GdTaO4 (P2/c); DD-r2SCANH; calculated largest energy gap near the Fermi level: 6.345 eV; calculated energy gap between occupied and unoccupied states: 6.345 eV; maximum site-projected spin moment: 6.953 μ_B
Au2In2SnBi (R3m); PET-OMat-S (machine-learned potential) (remark: without LO-TO splitting); highest optical phonon frequency at Γ: 114 cm-1